DFT results

crystal & space group & theory & shear modulus of elasticity [GPa] & modulus of elasticity in tension [GPa] \\
\hline
FeAsO4·H2O & C2/c & r2SCAN+U & 38 & 96 \\
ScTaW2C4 & Pnnm & r2SCAN & 230 & 559 \\
Sc$_{3}$CO$_{2}$ & P$\bar{3}$m1, #164 & r2SCAN & 119 & 289 \\
Ba4Sr3Y5Al3SiO18N2 & Pm & r2SCAN & 75 & 185 \\
PbNd4Te3 & I4/mmm & r2SCAN+rVV10 & 33 & 84 \\
Sn5O6 & P21 & r2SCAN & 17 & 40 \\
Na2NbSbO6 & R3 & r2SCAN & 41 & 106 \\
Mg3TeO6 & Pna21 & r2SCAN & 60 & 157 \\
Rh$_{4}$Pd$_{2}$Be$_{5}$ & I4mm, #107 & r2SCAN & 103 & 267 \\
Ba$_{4}$Mn$_{4}$MoO$_{3}$(PO$_{4}$)(P$_{2}$O$_{7}$)$_{3}$ & P1, #1 & r2SCAN+U & 28 & 74 \\
Li$_{16}$Zn$_{8}$Al$_{16}$Se$_{39}$ & P1, #1 & r2SCAN+rVV10 & 20 & 52 \\
Nb$_{3}$Mo$_{2}$In$_{2}$B$_{5}$ & Cmcm, #63 & r2SCAN+rVV10 & 98 & 247 \\